DFT results

Within r²SCAN+rVV10 with HSE06 band edges, P-31m Ta2N(10-10) on F-43m BeSe(110) (remark: this method failed a lab check: a barrier's change between two metals on one substrate) is found to have an n-SBH of 1.05 eV and a p-SBH of 2.29 eV. P4/mbm Nb3Si2(111) on P3121 Te(10-10) was studied in r²SCAN+rVV10 with HSE06 band edges (remark: this method failed a lab check: a barrier's change between two metals on one substrate), where its n-SBH equals 0.32 eV and its p-SBH equals 0.09 eV. a film of ScCu2Ga on Ga2AsSb(001) was studied in r²SCAN with HSE06 band edges (remark: this method failed its lab check), where its n-SBH equals -0.07 eV and its p-SBH equals 0.49 eV. a Pd2Si(0001) [P-62m] contact on WS2(0001) [P6_3/mmc] was studied in r²SCAN+rVV10 with HSE06 band edges (remark: this method failed a lab check: a barrier's change between two metals on one substrate), where its n-SBH equals 0.53 eV and its p-SBH equals 0.97 eV. Within r²SCAN with HSE06 band edges, a film of PtPb4 on Cd2SeTe(001) (remark: this method failed its lab check) is found to have an n-SBH of 0.07 eV and a p-SBH of 1.02 eV. Within r²SCAN+rVV10 with HSE06 band edges, Im-3m Cs(110) on P21/c As2Se3(010) (remark: this method failed a lab check: a barrier's change between two metals on one substrate) is found to have an n-SBH of 0.90 eV and a p-SBH of 1.07 eV. Within r²SCAN+rVV10 with HSE06 band edges, Ag(111) in contact with rock salt-structured SrO(110) is found to have an n-SBH of 2.13 eV. amorphous Ba0.6Zr0.4O1.4 on GaN was studied in r²SCAN with hybrid band edges (remark: a learned potential made the glass; this method failed a lab check: barrier for electrons), where its CBO (Ba0.6Zr0.4O1.4 relative to GaN) equals 1.749 eV. Within r²SCAN+rVV10 with HSE06 band edges, a ZrTe3(001) [P2_1/m] contact on Ca2V2O7(001) [P-1] (remark: this method failed a lab check: a barrier's change between two metals on one substrate) is found to have an n-SBH of 1.73 eV and a p-SBH of 2.78 eV. Within r²SCAN with HSE06 band edges, a film of HfRh on diamond(100) (remark: this method failed its lab check) is found to have an n-SBH of 4.04 eV and a p-SBH of 1.26 eV. Within r²SCAN with HSE06 band edges, a film of Pd on N-terminated diamond(100) (remark: this method failed its lab check) is found to have an n-SBH of 3.30 eV and a p-SBH of 2.00 eV. Within r²SCAN with hybrid band edges, 1L MoTe2 with an amorphous AlGaO3 overlayer (remark: a learned potential made the glass; this method failed its lab check) is found to have a CBO (AlGaO3 relative to MoTe2) of 0.50 eV and a VBO (hole barrier) of 3.954 eV. a film of Hf5Sn3 on 6H-SiC(0001) was studied in r²SCAN with HSE06 band edges (remark: this method failed its lab check), where its n-SBH equals 1.49 eV and its p-SBH equals 1.42 eV. Within r²SCAN with HSE06 band edges, a film of LaB6 on AlSb(110) (remark: this method failed its lab check) is found to have an n-SBH of 1.02 eV and a p-SBH of 0.55 eV. Im-3m Nb(100) on Fd-3m Ca2Ta2O7(100) was studied in r²SCAN+rVV10 with HSE06 band edges (remark: this method failed a lab check: a barrier's change between two metals on one substrate), where its n-SBH equals 0.27 eV and its p-SBH equals 3.44 eV. an YSi2(10-10) [P6/mmm] contact on Bi2TeO6(111) [Cmce] was studied in r²SCAN+rVV10 with HSE06 band edges (remark: this method failed a lab check: a barrier's change between two metals on one substrate), where its n-SBH equals 0.07 eV and its p-SBH equals 2.90 eV.